Computed values

Task: estimate the r²SCAN result for CdMg2S3 (space group Cc).
Answer: avg. distance from Mg to its 4 NNs 2.450 Å